Formula	Space group	System	Theory	Result
monoclinic Pt4NiCu5	No. 12	-	PBEsol+DMFT	largest long-lived d-shell local moment in the paramagnetic state 0.403 Bohr magnetons; largest unscreened (instantaneous) d-shell local moment 1.040 Bohr magnetons; mass enhancement m*/m 1.334
rhombohedral CoCu2Al4	No. 166	Al_Cu^{0} center, supercell of 28 atoms	PBEsol+DMFT	largest long-lived d-shell local moment in the paramagnetic state 0.364 Bohr magnetons; largest unscreened (instantaneous) d-shell local moment 1.390 Bohr magnetons
monoclinic NbAl2	No. 10	-	PBEsol+DMFT	largest long-lived d-shell local moment in the paramagnetic state 0.098 Bohr magnetons; largest unscreened (instantaneous) d-shell local moment 1.720 Bohr magnetons; mass enhancement m*/m 1.096
trigonal W2Mo2STe7	No. 156	Va_Te^{0} center (site 6 of 7), supercell of 36 atoms	PBEsol+DMFT	largest long-lived d-shell local moment in the paramagnetic state 0.564 Bohr magnetons; largest unscreened (instantaneous) d-shell local moment 1.840 Bohr magnetons
Mn5Fe	Cmmm	(010) surface, 10.6 Å film	PBEsol+DMFT	largest long-lived d-shell local moment in the paramagnetic state 2.657 Bohr magnetons; largest unscreened (instantaneous) d-shell local moment 3.106 Bohr magnetons
L12 Pt3Ag	Pm-3m	Ti substituting for Ag, 1 in 8	PBEsol+DMFT	largest long-lived d-shell local moment in the paramagnetic state 0.051 Bohr magnetons; largest unscreened (instantaneous) d-shell local moment 1.540 Bohr magnetons
orthorhombic In2MnTeO8	No. 65	-	PBEsol+DMFT	largest long-lived d-shell local moment in the paramagnetic state 3.005 Bohr magnetons; largest unscreened (instantaneous) d-shell local moment 3.198 Bohr magnetons
tetragonal Zr3TiO8	No. 121	Ti_Zr^{0} center (8-fold site), supercell of 24 atoms	PBEsol+DMFT	largest long-lived d-shell local moment in the paramagnetic state 0.017 Bohr magnetons; largest unscreened (instantaneous) d-shell local moment 1.180 Bohr magnetons
cubic NaLuRuH6	No. 216	Va_Lu^{0} center, supercell of 36 atoms	PBEsol+DMFT	largest long-lived d-shell local moment in the paramagnetic state 0.627 Bohr magnetons; largest unscreened (instantaneous) d-shell local moment 1.423 Bohr magnetons
(110) tetragonal FeCo2Ni surface	No. 99	3.5 Å thick film	PBEsol+DMFT	largest long-lived d-shell local moment in the paramagnetic state 2.646 Bohr magnetons; largest unscreened (instantaneous) d-shell local moment 2.827 Bohr magnetons
cubic NbO	No. 221	-	PBEsol+DMFT	largest long-lived d-shell local moment in the paramagnetic state 0.104 Bohr magnetons; largest unscreened (instantaneous) d-shell local moment 1.579 Bohr magnetons
rhombohedral Cu2MoBr6	No. 148	isolated sheet, 2-layer stack	PBEsol+DMFT	largest long-lived d-shell local moment in the paramagnetic state 2.240 Bohr magnetons; largest unscreened (instantaneous) d-shell local moment 2.667 Bohr magnetons